MoS2, nanosheet, in-plane ε_xx = ε_yy = +4% by PBEsol → E_vac − E_VBM 5.77 eV
InGa2PAs2 (P3m1) by r2SCAN → computed minimum vertical band gap 0.437 eV